Computed values

crystal	case	theory	result
polar orthorhombic (Pca21) Hf0.5Zr0.5O2 with Ce on 6.25% of the cation sites	(001) film at 0% biaxial strain, one quasi-random Hf15Zr15Ce2O64 cell	r2SCAN+rVV10	effective CN of Ce 6.7; average bond distance of Ce to its bonded neighbors 2.264 Å; effective CN of Hf 6.8; average bond distance of Hf to its bonded neighbors 2.135 Å; effective CN of Zr 6.7; average bond distance of Zr to its bonded neighbors 2.147 Å
Ce-doped tetragonal HfO<sub>2</sub> (P42/nmc) with 6.25% of the cation sites substituted	in-plane cell vectors of the polar phase's (001) plane scaled by 0% biaxial strain, own orientation of lowest energy, one special quasi-random Hf<sub>30</sub>Ce<sub>2</sub>O<sub>64</sub> cell	r2SCAN+rVV10	effective CN of Ce 7.4; average bond distance of Ce to its bonded neighbors 2.290 Å; effective CN of Hf 6.4; average bond distance of Hf to its bonded neighbors 2.134 Å; effective CN of O 3.2; average bond distance of O to its bonded neighbors 2.143 Å
Ce-doped tetragonal ZrO<sub>2</sub> (P42/nmc) with 6.25% of the cation sites substituted	in-plane cell vectors of the polar phase's (001) plane scaled by 0% biaxial strain, own orientation of lowest energy, one special quasi-random Zr<sub>30</sub>Ce<sub>2</sub>O<sub>64</sub> cell	r2SCAN+rVV10	effective CN of Ce 7.4; average bond distance of Ce to its bonded neighbors 2.294 Å; effective CN of Zr 6.4; average bond distance of Zr to its bonded neighbors 2.151 Å; effective CN of O 3.2; average bond distance of O to its bonded neighbors 2.158 Å